Relaxed structures from a DFT study of Se on Ge's site at the 90° Shockley partial in Ge (Fd-3m)

They can include metastable forms and reference structures, such as a clean host or a free molecule. Learned potentials proposed many of the starting structures, and made any amorphous part.

The defect in the dipole's cell (Ge575Se, charge -1, net moment 1 μB), relaxed in r2SCAN:
576
Lattice="19.6782 -19.7375 0.0104 21.9969 19.7375 -0.0297 0 0 16.0607" pbc="T T T"
Ge 20.503 -16.857 0.027
Ge 22.784 -16.022 0.02
Ge 15.734 -13.567 0.021
Ge 22.692 -13.565 0.013
Ge 18.052 -12.738 0.019
Ge 24.969 -12.702 0.007
Ge 11.009 -10.306 0.021
Ge 18.021 -10.27 0.013
Ge 24.936 -10.263 0
Ge 20.343 -9.449 0.007
Ge 20.375 -6.985 0.006
Ge 15.731 -6.158 0.003
Ge 22.7 -6.161 -0.001
Ge 29.54 -6.248 -0.003
Ge 8.611 -6.148 0.014
Ge 29.545 -3.823 -0.011
Ge 8.526 -3.671 0.003
Ge 15.835 -3.688 0.002
Ge 22.813 -3.699 -0.003
Ge 36.271 -3.736 0.043
Ge 31.845 -3.077 0.02
Ge 3.824 -2.88 0.03
Ge 18.208 -2.876 -0.001
Ge 18.528 -0.423 0.007
Ge 38.2 -0.425 0.034
Ge 20.867 0.417 -0.012
Ge 35.511 2.834 0.021
Ge 7.675 2.916 -0.001
Ge 21.161 2.871 -0.002
Ge 14.36 3.022 0.015
Ge 23.512 3.696 -0.002
Ge 37.819 3.703 0.005
Ge 16.662 3.771 0
Ge 30.674 6.034 0.01
Ge 16.72 6.208 0.002
Ge 23.616 6.158 -0.003
Ge 33.009 6.923 0.001
Ge 19.026 7.014 -0.003
Ge 25.961 6.962 0.001
Ge 25.985 9.434 -0.001
Ge 19.042 9.463 0.003
Ge 28.32 10.246 0.012
Ge 14.446 10.28 0.015
Ge 21.347 10.287 -0.005
Ge 14.408 12.72 0.046
Ge 21.307 12.744 -0.001
Ge 28.29 12.728 0
Ge 16.689 13.555 0.011
Ge 23.615 13.564 -0.004
Ge 23.516 16.024 0
Ge 18.86 16.854 0.012
Ge 3.495 -0.415 0.094
Ge 1.13 0.415 0.052
Ge 7.951 0.447 0.078
Ge 35.825 0.367 0.107
Ge 30.655 3.51 0.052
Ge 13.923 0.644 0.274
Ge 11.605 0.651 1.308
Ge 11.044 3.004 1.842
Ge 12.197 -6.085 1.946
Ge 12.232 -3.579 1.878
Ge 24.362 0.396 1.937
Ge 8.717 7.071 1.936
Ge 17.041 -16.85 2.037
Ge 19.336 -16.015 2.034
Ge 19.235 -13.557 2.025
Ge 26.126 -13.527 1.999
Ge 14.523 -12.777 2.029
Ge 21.537 -12.732 2.018
Ge 14.512 -10.286 2.016
Ge 21.502 -10.274 2.012
Ge 28.376 -10.244 1.977
Ge 16.847 -9.454 2.023
Ge 30.69 -9.485 1.996
Ge 9.841 -9.445 2.029
Ge 23.804 -9.44 2.01
Ge 30.671 -7.065 2
Ge 16.879 -6.976 2.023
Ge 23.833 -6.988 2.006
Ge 9.843 -6.933 2.016
Ge 19.224 -6.164 2.015
Ge 26.142 -6.17 1.995
Ge 5.03 -3.692 2.041
Ge 19.333 -3.697 2.017
Ge 26.25 -3.718 1.991
Ge 21.683 -2.871 2.002
Ge 28.561 -2.902 2.014
Ge 7.353 -2.829 2.049
Ge 14.677 -2.816 1.987
Ge 35.157 -2.841 2.049
Ge 29.108 -0.48 1.98
Ge 21.982 -0.417 1.989
Ge 17.491 0.426 2.033
Ge 39.352 0.421 2.01
Ge 4.265 2.886 2.022
Ge 17.722 2.884 2.01
Ge 24.676 2.85 1.99
Ge 27.079 3.624 1.987
Ge 34.221 3.572 2.026
Ge 20.045 3.708 2.005
Ge 6.511 3.768 1.984
Ge 13.273 3.901 1.995
Ge 27.141 6.107 1.994
Ge 34.188 6.074 2.011
Ge 20.147 6.167 2.003
Ge 13.299 6.307 2.006
Ge 29.509 6.886 2.03
Ge 15.606 7.048 2.007
Ge 22.469 6.994 2.001
Ge 29.516 9.4 2.012
Ge 15.603 9.478 2.014
Ge 22.498 9.457 2.003
Ge 17.896 10.295 2.007
Ge 24.822 10.276 2.003
Ge 17.851 12.741 2.011
Ge 24.792 12.744 2.005
Ge 20.142 13.566 2.006
Ge 27.114 13.575 2.006
Ge 20.036 16.017 2.007
Ge 22.319 16.851 2.002
Ge 22.004 19.314 2.011
Ge 32.928 -6.178 2.056
Ge 32.913 -3.72 2.136
Ge 15.177 -0.384 2.082
Ge 34.493 -0.44 2.068
Ge 4.669 0.433 2.1
Ge 31.845 2.675 2.079
Ge 7.084 -0.357 2.204
Ge 31.708 0.172 2.46
Ge 11.741 -0.356 3.611
Ge 11.129 -2.765 3.912
Ge 27.767 0.331 3.881
Ge 35.886 0.384 3.928
Ge 9.889 3.856 3.864
Ge 9.874 6.279 3.919
Ge 20.512 -16.851 4.042
Ge 22.791 -16.011 4.038
Ge 15.745 -13.567 4.032
Ge 22.691 -13.56 4.026
Ge 18.06 -12.739 4.032
Ge 24.978 -12.729 4.017
Ge 11.008 -10.308 4.034
Ge 18.028 -10.274 4.025
Ge 24.938 -10.286 4.013
Ge 20.347 -9.454 4.02
Ge 27.229 -9.466 3.994
Ge 13.336 -9.429 4.014
Ge 20.38 -6.992 4.017
Ge 27.23 -7.039 4.003
Ge 13.35 -6.924 3.99
Ge 29.537 -6.303 4.009
Ge 22.698 -6.162 4.012
Ge 8.681 -6.06 4.034
Ge 15.713 -6.128 4.028
Ge 29.551 -3.902 4.009
Ge 22.81 -3.705 4.005
Ge 36.299 -3.733 4.028
Ge 15.789 -3.646 4.034
Ge 8.668 -3.537 4.028
Ge 3.795 -2.889 4.038
Ge 18.183 -2.86 4.025
Ge 25.134 -2.885 3.992
Ge 3.469 -0.424 4.046
Ge 25.419 -0.433 3.961
Ge 38.247 -0.419 4.01
Ge 1.138 0.422 4.028
Ge 20.871 0.418 4.023
Ge 28.203 2.77 4.019
Ge 35.526 2.84 4.02
Ge 14.296 2.91 3.978
Ge 21.17 2.873 4.008
Ge 7.624 3.015 4.018
Ge 16.608 3.717 4.012
Ge 23.522 3.696 3.991
Ge 37.831 3.707 4.013
Ge 16.698 6.172 4.011
Ge 23.626 6.164 4
Ge 33.004 6.921 4.018
Ge 19.008 6.991 4.008
Ge 25.975 6.971 3.994
Ge 12.162 7.077 4.01
Ge 19.032 9.444 4.007
Ge 12.152 9.496 4.013
Ge 26.004 9.452 4.002
Ge 14.453 10.286 4.015
Ge 21.337 10.273 4.01
Ge 28.345 10.282 4.007
Ge 14.422 12.72 4.028
Ge 21.299 12.732 4.011
Ge 28.338 12.782 4.005
Ge 16.702 13.559 4.017
Ge 23.603 13.554 4.009
Ge 23.496 16.013 4.008
Ge 18.884 16.857 4.014
Ge 18.499 -0.406 4.081
Ge 14.037 0.447 4.062
Ge 30.662 3.485 4.096
Ge 30.668 6.018 4.06
Ge 31.759 -2.964 4.198
Ge 8.052 0.626 4.306
Ge 31.236 -0.615 4.823
Ge 10.361 0.64 5.348
Ge 28.914 -0.633 5.793
Ge 10.925 2.982 5.872
Ge 19.231 -13.564 6.043
Ge 26.124 -13.511 6.039
Ge 14.558 -12.737 6.037
Ge 21.533 -12.74 6.037
Ge 14.529 -10.26 6.02
Ge 21.493 -10.283 6.031
Ge 28.385 -10.257 5.995
Ge 23.796 -9.457 6.02
Ge 30.685 -9.458 6.03
Ge 9.837 -9.447 6.04
Ge 16.861 -9.443 6.029
Ge 16.89 -6.974 6.024
Ge 23.813 -7.01 6.021
Ge 30.681 -7.038 6.034
Ge 9.841 -6.941 6.039
Ge 19.231 -6.164 6.022
Ge 26.117 -6.204 6.01
Ge 12.19 -6.091 6.013
Ge 26.177 -3.768 6.012
Ge 5.014 -3.715 6.033
Ge 19.342 -3.702 6.019
Ge 12.219 -3.587 5.988
Ge 28.475 -3.015 5.993
Ge 21.689 -2.871 6.011
Ge 35.177 -2.9 6.04
Ge 7.315 -2.825 6.024
Ge 21.991 -0.419 6.014
Ge 34.954 -0.425 6.007
Ge 24.329 0.417 5.973
Ge 39.395 0.42 6.006
Ge 4.271 2.898 6.035
Ge 17.708 2.878 6.022
Ge 24.648 2.87 6.005
Ge 13.236 3.745 5.995
Ge 20.041 3.701 6.012
Ge 27.027 3.669 5.992
Ge 34.326 3.67 6.043
Ge 6.521 3.791 6.046
Ge 27.119 6.141 6.009
Ge 34.236 6.143 6.024
Ge 13.269 6.191 6
Ge 20.145 6.164 6.014
Ge 29.477 6.938 6.024
Ge 8.733 7.047 5.954
Ge 15.572 7.005 6.013
Ge 22.471 6.983 6.01
Ge 15.587 9.449 6.019
Ge 22.498 9.446 6.014
Ge 29.502 9.433 6.019
Ge 17.89 10.263 6.013
Ge 24.822 10.262 6.012
Ge 17.856 12.708 6.009
Ge 24.786 12.73 6.012
Ge 20.142 13.559 6.018
Ge 27.106 13.555 6.013
Ge 20.049 16.016 6.017
Ge 22.334 16.851 6.021
Ge 22.065 19.322 6.024
Ge 17.033 -16.857 6.055
Ge 19.331 -16.024 6.052
Ge 32.978 -6.254 6.069
Ge 32.961 -3.835 6.112
Ge 14.632 -2.813 6.067
Ge 6.803 -0.386 6.133
Ge 4.499 0.429 6.078
Ge 17.322 0.433 6.092
Ge 32.012 2.777 6.133
Ge 14.896 -0.344 6.202
Ge 32.673 0.378 6.47
Ge 10.226 -0.39 7.627
Ge 27.864 0.348 7.829
Ge 10.848 -2.803 7.92
Ge 25.469 -0.427 7.948
Ge 9.89 3.839 7.913
Ge 22.699 -13.558 8.044
Ge 24.977 -12.693 8.039
Ge 18.021 -10.268 8.043
Ge 24.948 -10.251 8.031
Ge 13.343 -9.453 8.029
Ge 20.342 -9.449 8.038
Ge 27.249 -9.433 8.003
Ge 13.376 -6.965 8.004
Ge 20.37 -6.986 8.036
Ge 27.267 -6.993 8.015
Ge 15.73 -6.157 8.033
Ge 22.693 -6.163 8.028
Ge 29.575 -6.192 8.034
Ge 8.609 -6.146 8.043
Ge 36.324 -3.789 8.018
Ge 8.524 -3.669 8.034
Ge 15.833 -3.687 8.032
Ge 22.795 -3.701 8.028
Ge 29.61 -3.747 8.032
Ge 18.206 -2.875 8.028
Ge 25.122 -2.876 8.012
Ge 18.527 -0.422 8.034
Ge 38.351 -0.431 8.031
Ge 20.864 0.42 8.007
Ge 36.042 0.372 8.014
Ge 28.199 2.809 7.976
Ge 7.673 2.915 8.029
Ge 21.158 2.874 8.024
Ge 14.361 3.02 8.044
Ge 30.617 3.589 8.038
Ge 23.508 3.698 8.016
Ge 37.833 3.708 8.043
Ge 16.663 3.773 8.026
Ge 30.648 6.087 8.029
Ge 16.72 6.211 8.024
Ge 23.613 6.161 8.023
Ge 9.866 6.261 7.963
Ge 32.999 6.934 8.024
Ge 12.165 7.035 8.003
Ge 19.028 7.012 8.023
Ge 25.957 6.966 8.021
Ge 25.982 9.437 8.026
Ge 12.159 9.455 8.007
Ge 19.043 9.461 8.025
Ge 28.318 10.248 8.032
Ge 14.46 10.251 8.038
Ge 21.35 10.282 8.023
Ge 21.311 12.739 8.024
Ge 28.288 12.729 8.027
Ge 16.719 13.513 8.018
Ge 23.618 13.56 8.025
Ge 23.52 16.02 8.027
Ge 18.898 16.837 8.029
Ge 20.514 -16.854 8.061
Ge 22.793 -16.016 8.053
Ge 15.738 -13.564 8.052
Ge 18.056 -12.735 8.051
Ge 11.007 -10.298 8.051
Ge 31.923 -2.981 8.145
Ge 3.827 -2.883 8.059
Ge 3.51 -0.416 8.132
Ge 1.156 0.418 8.093
Ge 7.945 0.446 8.111
Ge 35.533 2.815 8.053
Ge 14.436 12.68 8.061
Ge 13.926 0.642 8.304
Ge 32.516 -0.65 8.697
Ge 11.607 0.648 9.337
Ge 34.782 -0.631 9.842
Ge 12.232 -3.577 9.908
Ge 28.735 -0.446 9.936
Ge 11.046 3.001 9.872
Ge 26.125 -13.53 10.03
Ge 21.539 -12.731 10.049
Ge 14.5 -10.299 10.045
Ge 21.502 -10.274 10.042
Ge 28.375 -10.253 10.006
Ge 30.688 -9.501 10.022
Ge 23.804 -9.439 10.04
Ge 30.679 -7.084 10.022
Ge 23.829 -6.988 10.034
Ge 9.842 -6.928 10.046
Ge 19.215 -6.169 10.046
Ge 26.137 -6.169 10.021
Ge 12.196 -6.082 9.977
Ge 19.321 -3.701 10.048
Ge 26.224 -3.716 10.018
Ge 35.223 -3.024 10.048
Ge 21.668 -2.872 10.033
Ge 28.535 -2.914 10.041
Ge 14.678 -2.814 10.018
Ge 21.954 -0.416 10.021
Ge 24.319 0.409 9.967
Ge 17.723 2.888 10.04
Ge 24.656 2.861 10.018
Ge 34.172 3.522 10.037
Ge 27.05 3.646 10.01
Ge 20.047 3.71 10.037
Ge 6.511 3.765 10.016
Ge 13.275 3.897 10.025
Ge 34.158 6.047 10.029
Ge 27.128 6.126 10.023
Ge 20.146 6.17 10.036
Ge 13.302 6.302 10.035
Ge 15.611 7.036 10.038
Ge 22.47 6.993 10.033
Ge 8.716 7.064 9.966
Ge 29.506 9.421 10.042
Ge 15.612 9.462 10.044
Ge 22.497 9.456 10.036
Ge 17.904 10.283 10.037
Ge 24.822 10.273 10.035
Ge 17.864 12.726 10.039
Ge 24.79 12.741 10.039
Ge 20.151 13.556 10.037
Ge 27.113 13.571 10.038
Ge 20.053 16.007 10.034
Ge 22.331 16.846 10.035
Ge 17.054 -16.854 10.068
Ge 19.346 -16.014 10.067
Ge 19.237 -13.557 10.055
Ge 14.503 -12.797 10.055
Ge 16.838 -9.464 10.053
Ge 9.837 -9.438 10.059
Ge 16.871 -6.983 10.053
Ge 32.969 -6.301 10.102
Ge 32.964 -3.887 10.131
Ge 5.028 -3.696 10.075
Ge 7.351 -2.83 10.081
Ge 15.182 -0.383 10.114
Ge 4.669 0.431 10.142
Ge 17.497 0.429 10.065
Ge 39.387 0.421 10.052
Ge 31.696 2.771 10.107
Ge 4.267 2.883 10.055
Ge 29.491 6.918 10.056
Ge 22.03 19.31 10.056
Ge 7.083 -0.359 10.24
Ge 31.024 0.374 10.263
Ge 11.744 -0.357 11.642
Ge 11.129 -2.765 11.944
Ge 35.801 0.354 11.923
Ge 9.889 3.851 11.894
Ge 9.874 6.274 11.949
Ge 24.976 -12.732 12.047
Ge 24.935 -10.288 12.042
Ge 20.341 -9.46 12.05
Ge 27.226 -9.47 12.021
Ge 13.332 -9.431 12.044
Ge 20.372 -6.998 12.046
Ge 27.223 -7.044 12.027
Ge 13.349 -6.925 12.019
Ge 29.532 -6.317 12.021
Ge 22.691 -6.165 12.04
Ge 29.553 -3.914 12.023
Ge 22.795 -3.708 12.034
Ge 25.115 -2.883 12.023
Ge 25.346 -0.425 12.007
Ge 38.198 -0.433 12.002
Ge 27.666 0.37 11.962
Ge 35.493 2.824 12.024
Ge 14.298 2.911 12.011
Ge 21.17 2.874 12.044
Ge 7.624 3.012 12.05
Ge 16.61 3.717 12.046
Ge 23.522 3.696 12.034
Ge 37.813 3.686 12.032
Ge 16.699 6.172 12.048
Ge 23.625 6.164 12.037
Ge 32.996 6.921 12.044
Ge 19.008 6.993 12.045
Ge 25.973 6.971 12.036
Ge 12.162 7.067 12.039
Ge 19.03 9.448 12.049
Ge 12.152 9.484 12.04
Ge 26.002 9.452 12.039
Ge 21.337 10.273 12.047
Ge 28.343 10.283 12.048
Ge 28.337 12.782 12.042
Ge 23.602 13.552 12.046
Ge 23.493 16.011 12.048
Ge 18.901 16.848 12.042
Ge 20.512 -16.854 12.076
Ge 22.791 -16.014 12.07
Ge 15.728 -13.584 12.058
Ge 22.69 -13.563 12.058
Ge 18.048 -12.751 12.06
Ge 11.004 -10.306 12.061
Ge 18.02 -10.284 12.054
Ge 8.68 -6.06 12.067
Ge 15.711 -6.13 12.059
Ge 36.337 -3.777 12.077
Ge 15.787 -3.647 12.066
Ge 8.668 -3.537 12.06
Ge 31.785 -3.02 12.105
Ge 3.793 -2.892 12.075
Ge 18.181 -2.86 12.059
Ge 3.463 -0.427 12.09
Ge 18.5 -0.406 12.118
Ge 1.128 0.418 12.083
Ge 14.039 0.448 12.093
Ge 20.873 0.418 12.068
Ge 28.157 2.804 12.052
Ge 30.598 3.571 12.149
Ge 30.643 6.074 12.096
Ge 14.465 10.241 12.06
Ge 14.446 12.66 12.081
Ge 21.297 12.732 12.051
Ge 16.716 13.522 12.058
Ge 8.056 0.624 12.338
Ge 31.188 -0.662 12.465
Ge 10.364 0.639 13.379
Ge 28.957 -0.633 13.768
Ge 10.926 2.982 13.903
Ge 14.524 -10.268 14.049
Ge 28.381 -10.263 14.022
Ge 23.793 -9.458 14.049
Ge 23.812 -7.008 14.047
Ge 26.116 -6.199 14.034
Ge 12.19 -6.092 14.044
Ge 26.181 -3.758 14.032
Ge 12.219 -3.588 14.019
Ge 28.487 -3.017 14.004
Ge 21.691 -2.873 14.049
Ge 34.946 -0.47 14.05
Ge 32.653 0.359 14.031
Ge 13.236 3.746 14.027
Ge 20.041 3.701 14.049
Ge 34.226 6.135 14.048
Ge 13.268 6.192 14.034
Ge 8.732 7.043 13.983
Ge 22.471 6.983 14.047
Ge 22.497 9.447 14.05
Ge 24.822 10.262 14.048
Ge 24.786 12.73 14.048
Ge 27.106 13.554 14.048
Ge 17.011 -16.863 14.081
Ge 19.317 -16.033 14.078
Ge 19.222 -13.571 14.072
Ge 26.123 -13.514 14.069
Ge 14.55 -12.748 14.065
Ge 21.526 -12.745 14.066
Ge 21.49 -10.286 14.06
Ge 9.838 -9.451 14.073
Ge 30.683 -9.468 14.053
Ge 16.858 -9.449 14.059
Ge 16.889 -6.978 14.054
Ge 30.668 -7.05 14.052
Ge 9.842 -6.943 14.069
Ge 32.966 -6.268 14.084
Ge 19.231 -6.166 14.054
Ge 32.951 -3.844 14.064
Ge 5.013 -3.716 14.069
Ge 19.343 -3.703 14.051
Ge 35.175 -2.931 14.064
Ge 7.314 -2.826 14.057
Ge 14.631 -2.813 14.099
Ge 21.999 -0.42 14.064
Ge 4.502 0.429 14.112
Ge 17.321 0.432 14.127
Ge 24.342 0.413 14.054
Ge 39.287 0.404 14.056
Ge 31.982 2.781 14.118
Ge 4.271 2.896 14.067
Ge 17.708 2.878 14.057
Ge 24.649 2.867 14.051
Ge 27.029 3.662 14.06
Ge 34.309 3.659 14.061
Ge 6.521 3.789 14.076
Ge 27.12 6.136 14.054
Ge 20.144 6.164 14.05
Ge 29.478 6.936 14.087
Ge 15.573 7 14.057
Ge 15.588 9.442 14.073
Ge 29.502 9.431 14.064
Ge 17.886 10.269 14.06
Ge 17.849 12.718 14.072
Ge 20.135 13.566 14.058
Ge 20.037 16.025 14.067
Ge 22.324 16.854 14.06
Ge 21.998 19.318 14.06
Ge 6.805 -0.387 14.166
Ge 14.895 -0.344 14.234
Ge 10.23 -0.391 15.657
Se 31.568 -0.652 15.935
Ge 28.024 0.285 15.94
Ge 9.891 3.843 15.943
Ge 27.235 -9.453 16.031
Ge 13.376 -6.967 16.034
Ge 27.237 -7.021 16.042
Ge 25.145 -2.872 16.048
Ge 10.849 -2.804 15.951
Ge 25.566 -0.432 16
Ge 28.229 2.762 16.023
Ge 9.866 6.265 15.994
Ge 12.164 7.042 16.035
Ge 12.154 9.464 16.039
Ge 13.345 -9.457 16.06
